Calculated properties

The reaction OH(surface) + 1/2 F2(g) → F(surface) + 1/2 O2(g) + 1/2 H2(g) on restructured, hydroxylated h-La2O3(0001) surface bearing OH, after OH-to-F exchange at 5.0 sites per nm² (1.20 nm² cell) was studied in HSE06//r2SCAN+rVV10 (remark: not checked against measurements), where its ΔEr averaged over coverage from 0 to this value equals -1.17 eV. The reaction O(surface) + 2 HF(g) → 2 F(surface) + H2O(g) on rearranged form of amorphous SiO2 with F, after replacing 2.1 O per nm² by 2 F each (1.45 nm² cell) was studied in r2SCAN+rVV10 (remark: not checked against measurements; one patch of a glass that a learned potential made), where its ΔEr averaged over coverage from 0 to this value equals -1.14 eV and its mean differential reaction energy over the coverage step from 1.4 per nm² to this coverage equals -0.93 eV. Within rev-vdW-DF2//r2SCAN+rVV10, the reaction N(g) → N(surface) on initially bare Al(110), after adsorbing 2.2 N per nm² (0.90 nm² cell) (remark: r2SCAN+rVV10 missed its lab check; a rebuilt layer, which a real surface needn't reach) is found to have a ΔEr averaged over coverage from 0 to this value of -6.64 eV. Within r2SCAN+rVV10, the reaction H(surface) + 1/2 I2(g) → I(surface) + 1/2 H2(g) on Si0.5Ge0.5(100)-(2×1) with one H per dimer atom, after substituting I for 1.6 H per nm² (1.23 nm² cell) (remark: this method missed its lab check on metals; one random arrangement of the alloy) is found to have a ΔEr averaged over coverage from 0 to this value of -1.05 eV. Within RPBE//r2SCAN+rVV10, the reaction O(surface) + 2 HF(g) → 2 F(surface) + H2O(g) on F-modified α-Al2O3(0001) with 15.3 nm⁻² bridge-bonded F, after 2:1 F-for-O substitution of 0.7 O nm⁻² (1.37 nm² cell) (remark: not checked against measurements; a rebuilt layer, which a real surface needn't reach) is found to have a ΔEr averaged over coverage from 0 to this value of -0.25 eV. The reaction OH(surface) + 1/2 F2(g) → F(surface) + 1/2 O2(g) + 1/2 H2(g) on hydroxylated monoclinic HfO2(001) with a bridging OH coverage of 7.6 per nm², in which 7.6 OH per nm² have been replaced by F (1.05 nm² cell) was studied in HSE06//r2SCAN+rVV10 (remark: not checked against measurements), where its ΔEr averaged over coverage from 0 to this value equals -0.69 eV. The reaction NH3(g) → N(surface) + 3/2 H2(g) on initially clean Cu(110) after adsorption of 8.4 N atoms per nm² (0.72 nm² cell) was studied in RPBE//r2SCAN+rVV10 (remark: r2SCAN+rVV10 missed its lab check; a rebuilt layer, which a real surface needn't reach), where its ΔEr averaged over coverage from 0 to this value equals 1.88 eV. The reaction H(surface) + 1/2 Br2(g) → Br(surface) + 1/2 H2(g) on silicon (110), monolayer hydrogen-terminated (one H per top Si atom), after 9.6 H per nm² are replaced by bromine (1.25 nm² cell) was studied in r2SCAN+rVV10 (remark: this method missed its lab check on metals; a rebuilt layer, which a real surface needn't reach), where its ΔEr averaged over coverage from 0 to this value equals -1.16 eV. Within HSE06//r2SCAN+rVV10, the reaction HF(g) → HF(surface, split or whole) on rearranged OH-terminated amorphous InGaZnO4 after adsorption of 5.2 HF/nm² (1.16 nm² cell) (remark: not checked against measurements; a rebuilt layer, which a real surface needn't reach; one patch of a glass that a learned potential made) is found to have a ΔEr averaged over coverage from 0 to this value of -1.06 eV and a mean differential reaction energy over the coverage step from 3.4 per nm² to this coverage of -0.87 eV. Within RPBE//r2SCAN+rVV10, the reaction HF(g) → HF(surface, split or whole) on initially bare β-Si3N4(10-10), after adsorbing 4.5 HF per nm² (1.32 nm² cell) (remark: not checked against measurements; a rebuilt layer, which a real surface needn't reach) is found to have a ΔEr averaged over coverage from 0 to this value of -4.05 eV and a mean differential reaction energy over the coverage step from 3.0 per nm² to this coverage of -3.77 eV. Within rev-vdW-DF2//r2SCAN+rVV10, the reaction 1/2 Br2(g) → Br(surface) on initially clean Mo(110) after adsorption of 7.2 Br atoms per nm² (0.84 nm² cell) (remark: r2SCAN+rVV10 missed its lab check) is found to have a ΔEr averaged over coverage from 0 to this value of -2.63 eV and a mean differential reaction energy over the coverage step from 4.8 per nm² to this coverage of -2.24 eV. The reaction 1/2 H2(g) → H(surface) on initially bare CoSi2(111), ending in a Si-Co-Si trilayer, after adsorbing 8.2 H per nm² (1.10 nm² cell) was studied in r2SCAN+rVV10 (remark: not checked against measurements), where its ΔEr averaged over coverage from 0 to this value equals -0.56 eV and its mean differential reaction energy over the coverage step from 3.6 per nm² to this coverage equals -0.48 eV.